amorphous indium zinc oxide with an atomic In:Zn ratio of 2:1, O atom (bonded to 4 In at 2.12 to 2.38 Å), melt-quench model no. 4, without defects by LAK on r2SCAN geometries (remark: such values missed their lab check; a learned potential made the glass) → ¹⁷O quadrupole coupling constant (C_Q) -1.81 MHz
monoclinic HfO₂, pair made of a W dopant on a Hf site and a Si dopant on a Hf site, total spin moment of 2 μB in the 0 charge state and 1 μB in the -1 charge state, with a metastable structure in the -1 charge state by HSE06 (remark: such barriers missed their lab check, and real ones can be far lower) → classical e⁻ capture barrier (CCD curve crossing, q_initial = 0) 0.01 eV, electron capture barrier from Marcus theory (initial charge state 0) 0.02 eV
Sn(C₂O₄)₂²⁻ ion in water solution, seesaw, singlet, ligand bound by 4 carboxyl O; ligand, in any protonation state: oxalate by B3LYP-D4/C-PCM with 12 explicit outer waters → avg. d(Sn–O_carboxyl) 2.291 Å, H-bond count with outer waters (solute as donor) 0.00, number of hydrogen bonds accepted from outer-sphere water molecules 8
dissociation of W(CH₃)₆* into W(CH₂)(CH₃)₅* and H* on the Si-terminated (112) surface of tetragonal WSi₂ precovered with 14.5 Si/nm², slab cell with a surface area of 1.24 nm² by r2SCAN+rVV10//rev-vdW-DF2 (remark: the same calculation in rev-vdW-DF2 missed its lab check on clean surfaces' barriers; the search may have missed a lower arrangement of the layer; a lower path, on which other bonds change too, may exist; the barrier may be too low, as DFT didn't follow the whole path; it binds differently on the clean surface; the clean surface's value is doubtful) → transition-state energy relative to that on the clean surface, both referenced to the gas phase 1.28 eV
gas-phase dissociative ionization e⁻ + Ta(NtBu)F → TaF + NtBu⁺ (rearranged) + 2 e⁻ by CCSD(T)//ωB97X-D3(BJ) (remark: not checked against measurements; spin-contaminated) → thermochemical onset at 0 K 12.15 eV
α-quartz SiO2(0001) with 9.7 geminal silanols per nm², after 9.7 exchanges per nm² of OH for Cl, one impact of a neutral 25 eV Ar atom, incident along the normal, aimed at a point 0.1 Å from the highest Si atom, on a line that passes 1.31 Å from Cl 1.5 Å above the top and 0.10 Å from Si at the top, slab at 0 K, depths below the host's highest atom, negative above it by r2SCAN molecular dynamics (remark: one trajectory, not a mean) → PE gain (t = 36.6 fs) 8.48 eV, PE gain (t = 50.6 fs) 10.69 eV, PE gain (t = 65.7 fs) 12.70 eV, PE gain (t = 83.2 fs) 12.92 eV, PE gain (t = 101.2 fs) 15.60 eV, PE gain (t = 143.2 fs) 13.31 eV
Sc-Al compound ScAl (Pm-3m, #221), Sn impurity, rich limits from the elemental reference phases or the onset of spontaneous vacancy formation, neglecting secondary compound phases by PBEsol on r2SCAN geometries (remark: the same calculation in r2SCAN missed its lab check; may not be converged with the cell's size; this route is in doubt) → activation energy for Sc-vacancy-mediated diffusion at equilibrium under Sc-rich conditions, referenced to the most stable site 4.60 eV, equilibrium Ea for Sc-vacancy-assisted diffusion from the ground-state site, Al-rich 1.80 eV
amorphous In-Ga oxide (In:Ga = 1:2), Ga atom (neighbours O at 1.82, 1.95, 2.05 and 2.18 Å; H at 1.54 Å; nearest metal Ga at 2.74 Å; 1.54 Å from the defect) at an O vacancy holding one H (charge -1; as H on metal; the missing O was bonded to 1 In and 2 Ga; nearest metals Ga at 1.5 Å, In at 1.6 Å, Ga at 2.3 Å, Ga at 3.3 Å and In at 3.4 Å) by HSE06 on r2SCAN geometries (remark: such values missed their lab check; a learned potential made the glass; metals trap two of the electrons, and in HSE06 such forms are almost never as stable as charge +1) → ⁷¹Ga C_Q -34.2 MHz, quadrupole asymmetry parameter η 0.43
organosilicate glass (SiCOH) with CH2 as a quarter of its bridges (modelled as Si32C16O48H32), reaction Si-C + HBr → Si-Br + H-C of one molecule with one Si-C bond, at one 1.87 Å bond picked for a low transition state, with the attacked Si bonded to 2 O and 2 C, and the leaving C to 2 H and 2 Si at angles of 108°, 108° and 120° to the bond by PBE0-D3(BJ) on r2SCAN+rVV10 geometries (remark: the glass is a bond-switching model) → calculated Eg(Γ) before the molecule arrives 7.01 eV, calculated reactant-state energy gap of the cell at the Gamma point (molecule alongside) 7.07 eV, calculated Eg (Γ point, TS) 4.82 eV, calculated HOMO–LUMO gap of the product cell at Γ 7.09 eV
shorted capacitor of polar (Pca21) Hf0.5Zr0.5O2 (001) on Ti-ended TiN(111) and under Mo(110), 8 cation planes thick, ordered alloy, rock-salt TiN and bcc Mo strained to fit the film, abrupt single-domain model, polarization counted from cubic fluorite, polarized toward the top interface by TASK on r2SCAN+rVV10 geometries (remark: not checked against measurements) → out-of-plane electric field E_film (negative if opposed to the polarization P) 3.8 MV/cm
an extra Pd atom in amorphous Hf41Si11N48, relaxed from the largest voids, mean over sites by r2SCAN (remark: a learned potential made the glass) → net atomic charge of Pd at its resting site from Bader analysis -0.84 e, atomic volume of Pd at its relaxed site from Bader analysis 22.4 Å^3, magnetic moment of Pd at its equilibrium site 0 μB, separation of the palladium atom from its closest neighbor in the relaxed state 2.24 Å
gas-phase dissociative ionization e⁻ + SnH2(NMe2) → SnH2 + NMe2⁺ (rearranged) + 2 e⁻ by ωB97M-V//ωB97X-D3(BJ) (remark: not checked against measurements) → thermochemical onset at 0 K 7.31 eV
bare TiN(100), one impact of a neutral 25 eV Xe atom, incident along the normal, on a line that passes 1.08 Å from N at the top and 1.12 Å from Ti 0.2 Å below the top, slab at 0 K, at the moment of the greatest force on the projectile by r2SCAN (remark: not checked against measurements; one trajectory, not a mean) → potential energy referenced to the undisturbed surface and a distant projectile 11.05 eV
amorphous In-Ga-Zn oxide (In:Ga:Zn = 10:1:1), H atom (of a hydroxyl; nearest O at 0.974 and 2.27 Å; its O has In at 2.14 Å (which has 6 O), In at 2.20 Å (5 O), In at 2.39 Å (6 O)) at an O vacancy holding two H (charge +2; as one H on metal and a hydroxyl; the missing O was bonded to 2 In and 1 Ga; nearest metals Ga at 1.8 Å, In at 2.0 Å, In at 2.3 Å, In at 3.2 Å and In at 3.5 Å) by r2SCAN (remark: such values missed their lab check, which had only other elements; a learned potential made the glass) → ²H quadrupole coupling constant C_Q 0.271 MHz, quadrupole asymmetry parameter η 0.04
formation of PtH(CH₃)₂(OH)(CO)₂ from Pt(CH₃)₂(CO)₂ and H₂O by gas-phase oxidative addition by CCSD(T)//ωB97X-D3(BJ) (remark: the same calculation in ωB97M-V missed its lab check on activation energies; its basis overbinds saddles with such heavy atoms, so the barrier is probably too low) → enthalpy of activation at 298 K (singlet pathway, from separated reactants) 277.2 kJ mol⁻¹
4H-SiC, pair made of interstitial F and a Sc dopant on a Si site, 4H polytype, charge 0, on the C site with 4 Si at 1.89 Å and the Si site with 4 C at 1.88 to 1.89 Å, atom: F with 1 C at 1.43 Å and 1 Sc at 1.87 Å, part of the defect by r2SCAN ΔSCF (remark: such values missed their lab check, which had only other elements) → F 1s BE shift referenced to the fluorine-on-carbon defect with charge +1 -0.62 eV, F 1s BE shift due to initial-state effects, relative to the F-on-C defect at q = +1 -0.60 eV, final-state relaxation contribution to the F 1s BE shift (reference: F on the C sublattice at charge +1) -0.02 eV
monoclinic ZrO2 (P21/c), Ti on Zr's site next to Y on Zr's site, charge 0, spin 1/2, about C1 symmetry, nucleus: Ti with 6 O at 1.85 to 2.14 Å, part of the defect, 2.85 Å from the atom with the most spin by PBEsol on HSE06 geometries (remark: not checked against measurements; a lower, rearranged state exists) → quadrupole coupling constant eQV_zz/h for titanium-47 -14.0 MHz
anatase TiO₂:Zn,H (1 Zn replacing Ti, 2 interstitial H, 16-formula-unit cell), lowest-energy configuration found, zero stress, space group P1, axes of the ideal anatase cell with a ≤ b by r2SCAN+rVV10 (remark: not checked against measurements; includes local shifts around the defects) → average polar displacement of Ti along a 0.015 Å, mean Ti polar displacement along the b axis 0.004 Å, mean polar displacement Δ_Ti along c 0.001 Å, polarization P from ionic displacements and formal charges 1.7 μC cm⁻²
a shorted capacitor of polar (Pca21) Hf0.5Zr0.5O2 (001) between NbN(001) electrodes, 8 cation planes thick, ordered alloy, rock-salt NbN strained to fit the film, abrupt single-domain model, polarization counted from cubic fluorite by TASK on r2SCAN+rVV10 geometries (remark: the same calculation in r2SCAN+rVV10 missed its lab check; the electrode is strained by up to 6.6%; includes any change in the interface's bonding) → n-type SBH difference between polarization states (away from minus toward the electrode) 1.26 eV
hydroxylated bixbyite In₂O₃(111), OH_br density = 3.4 nm⁻² (br = bridging), reaction OH* + H2O2 → OOH* + H2O (surface group's replacement), in-plane supercell area 1.78 nm² by r2SCAN+rVV10 → ΔE_ZPE of adsorption, prior to reaction 0.08 eV, ΔE_ZPE of the overall reaction, from separated reactants to separated products -0.03 eV
cubic BN (F-43m) doped with Zn on 1.56% of the B sites (1.3×10²¹ cm⁻³), without spin-orbit coupling, periodic arrangement of neutral dopant atoms, undoped bulk r2SCAN cell dimensions by r2SCAN (remark: not checked against measurements; its carriers are neither clearly free nor bound; the valence band edge is ill-defined) → shift due to doping of the lowest-energy minority-spin level arising from the splitting of the valence band maximum (VBM) -0.265 eV, host VBM character of the lowest VBM-derived minority-spin level 56 %, doping-induced energy shift of the second-lowest VBM sublevel, minority spin 0.441 eV, host VBM character of the second-lowest VBM-derived minority-spin level 41 %
a free-standing (111) film of 6 cation layers cut from polar orthorhombic (Pca21) HfO2, polar axis c, with 1 × (OH⁻ added on the positive face and H⁺ added on the negative face), doped with 1 Al for Hf and 1 interstitial H per 45 Å² cell, dopants in the outermost cation layer at the polarization's negative face by one-shot HSE06 on r2SCAN+rVV10 orbitals and geometries (remark: not checked against measurements; includes a lasting rearrangement of the host; sensitive to the arrangement of H; the k-mesh can miss a band edge) → ionization energy I at the face with positive polarization charge 7.28 eV, ionisation energy at the polarisation's negative face 7.48 eV, χ (P⁺ surface) 1.71 eV, EA of the negatively polarized surface 1.91 eV, calculated E_gap (counting any surface states) 5.57 eV
Re (P6₃/mmc, #194), N–vacancy complex, N coordinated by 5 Re, vacancy formation energy included, N from NH₃ releasing H₂ by PBEsol on rescaled r2SCAN geometries (remark: not checked against measurements) → solution energy without ZPE correction 3.68 eV, solution energy with zero-point vibrational energy (ZPVE) evaluated at the r2SCAN level 3.28 eV
substoichiometric polar Pca2_1 Hf₀.₅Zr₀.₅O₂ with uncompensated oxygen vacancies occupying 3.12% of the O sublattice, epitaxial constraint: polar phase (111), biaxial strain +2%, orientation of lowest energy for this phase, 1 SQS, Hf₁₆Zr₁₆O₆₂ by r2SCAN+rVV10 (remark: not checked against measurements) → shortest lattice parameter of the pseudocubic cell 5.077 Å, intermediate-length cell edge in the pseudocubic setting 5.086 Å, max(apc, bpc, cpc) 5.296 Å